Calculated properties

Formula; Symmetry; System; Functional; Remark; Formation energy [eV/atom]
LuFe2Ga2Al; P6/mmm; -; PBE; -; -0.31
ordered AlTe0.5Se0.5; P3m1; -; r²SCAN+D3(BJ); -; -0.58
KBiZr2O6; I-42m; -; MACE-MPA-0 (machine-learned potential); -; -2.67
Sr2ZrTiO6; Fm-3m; -; rSCAN; doubtful: it includes the strain energy of another functional's geometry; -3.54
MgZn5O6; Cm; -; MACE-MPA-0+D3(BJ) (machine-learned potential); -; -1.79
Bi5SbTe6; P3m1; -; SevenNet-0+D3(BJ) (machine-learned potential); -; -0.19
Ni3Pd; Pmmn; -; PBEsol; doubtful: it includes the strain energy of another functional's geometry; 0.08
Rb4HCl3; Imma; -; PET-OMat-S (machine-learned potential); -; -1.60
Li2BiCl5; I4/m; -; PBE; -; -1.38
V3Fe12Al; P-6m2; -; PBE; -; -0.04
YGaN2; P-4m2; -; SevenNet-0 (machine-learned potential); -; -0.85
Ga2AlAs3; Cm; Cm order with 44% unlike pairs; PBEsol; doubtful: it includes the strain energy of another functional's geometry; -0.35